1. Zn$_2$SiGeSb$_4$ (space group Pc): MS2 (remark: doubtful: the gap is so narrow that the bands may be inverted) electron effective mass 0.21 m_0
2. Al$_2$BN$_3$ (space group P6$_3$mc): LDA electron effective mass 0.51 m_0